Computed values

Crystal	Case	Method	Remark	Electrostatic potential step with 3×10¹³ electrons per cm² [mV]
a 3-layer stack of WS2 in AbA BcB AbA stacking	sites lettered from the bottom, anions in capitals, doped by two symmetric gates, carriers at 300 K, atoms held fixed, steps are vacuum above minus below, each extrapolated to the plane midway between the outermost atoms	rev-vdW-DF2 with spin-orbit coupling	the same calculation in r2SCAN+rVV10 missed its lab check	0.0